DFT results

r2SCAN on HSE06 geometries predicts that Va(O)–Nb(Hf) in monoclinic hafnia in #14 (charge -1, spin 1, on the O site with 4 Hf at a mean 2.20 Å, about C1 symmetry, nucleus: Nb with 6 O at 2.12 to 2.26 Å, part of the defect and with the most spin) (remark: transition-metal guests' couplings missed their lab check; the orbital term is left out, and may be large; in a test radical the isotropic part was over 25% off the all-electron value) has an anisotropic hyperfine constant b of ⁹³Nb (A∥ = a + 2b) of 21.6 MHz.

r2SCAN on HSE06 geometries predicts that a Nb(Ge) center in germanium-I (at the measured lattice, charge -1, spin 1, about Td symmetry, nucleus: Nb with 4 Ge at 2.53 Å, part of the defect and with the most spin) (remark: transition-metal guests' couplings missed their lab check; a mean over unlike nuclei or directions; the orbital term is left out, and may be large; in a test radical the isotropic part was over 25% off the all-electron value) has an anisotropic hyperfine constant b of ⁹³Nb (A∥ = a + 2b) of 0.00 MHz.